transition-state theory on rev-vdW-DF2//r2SCAN+rVV10 run on amorphous Al2O3 with 7.2×10¹⁴ OH/cm², reaction Ti(NMe2)4 → TiC8H24N4(H)* (in which the surface's O-H bond parts, with what it took from the surface in brackets; Ti(NMe2)4 = tetrakis(dimethylamido)titanium), 1.11 nm² cell, gas at 10 Pa (remark: this method missed its lab check on sticking probabilities; no saddle was found; one patch of a glass that a learned potential made; the product can fall back, so it assumes a further step that takes 1 s; the slab has a lower form) finished: common logarithm of the net per-site reaction rate in s⁻¹ at 150 °C, competition from other reactions ignored = 2.0, common logarithm of the net per-site reaction rate in s⁻¹ at 250 °C, competition from other reactions ignored = -1.9, common logarithm of the net per-site reaction rate in s⁻¹ at 350 °C, competition from other reactions ignored = -4.6, common logarithm of the net per-site reaction rate in s⁻¹ at 450 °C, competition from other reactions ignored = -6.4